Simulation summary

Compound; Space group; Case; Functional; Atomic volume [A^3/atom]
MgFePd6; Cmcm; -; EAM (force field); 15.0
RuFe2ZnC; P4/mmm; at a pressure of 10 GPa; GGA-PBEsol; 10.8